crystal; symmetry; system; theory; remark; result
strontium calcium zinc phosphide (SrCaZnP2); No. 36; O substituting for P (O_P), position 4a, x/a = 0, y/b = 0.42, z/c = 0.8; r²SCAN with HSE06 band edges; further charges may be stable; "N_unpaired (q = +1) 0.00; N_unpaired (q = 0) 1"
antifluorite Na2Se; Fm-3m; interstitial H; r²SCAN+rVV10 with HSE06 band edges; -; "N_unpaired (q = +1) 0.00; N_unpaired (q = 0) 1; N_unpaired (q = -1) 0.00"
CuC3NH4I; No. 2; H vacancy (V_H), 2i position, fractional coordinates 0.27, 0.42, 0.03; r²SCAN+rVV10 with HSE06 band edges; further charges may be stable; "N_unpaired (q = 0) 1; N_unpaired (q = -1) 0.00"
In2Se2S; No. 109; Mg substituting for In (Mg_In); r²SCAN+rVV10 with HSE06 band edges; further charges may be stable; "N_unpaired (q = 0) 1; N_unpaired (q = -1) 0.00"
Ag3TaS4; P-43m; Ti on Ta's site; r²SCAN+rVV10 with HSE06 band edges; further charges may be stable; "N_unpaired (q = 0) 1; N_unpaired (q = -1) 0.00"
YPSe3S; No. 2; N substituting for S (N_S); r²SCAN+rVV10 with HSE06 band edges; -; "N_unpaired (q = +1) 0.00; N_unpaired (q = 0) 1; N_unpaired (q = -1) 0.00"
AgMgGaSe3; Cm; Mg on Ga's site; r²SCAN+rVV10 with HSE06 band edges; further charges may be stable; "N_unpaired (q = 0) 1; N_unpaired (q = -1) 0.00"
NbO(AsO4); No. 85; F substituting for O (F_O), 2c lattice site at (0.25, 0.25, 0.73) in reduced coordinates; r²SCAN with HSE06 band edges; further charges may be stable; "N_unpaired (q = +1) 0.00; N_unpaired (q = 0) 1"